compound	symmetry	system	theory	result
Ti2CSi	Pmn2_1	-	PBE	formation energy -0.53 eV per atom
AlHfN2F	P-6m2	(11-20) face, slab thickness = 8.3 Å	PBE0@PBE	theoretical direct gap E_g,dir 2.375 eV
Sc3BiS2Se2Te2	-	sheet	LDA	formation energy -1.29 eV per atom
TaZrCN	P4/mmm	(110) face, slab thickness = 9.0 Å	PBEsol	work function 2.96 eV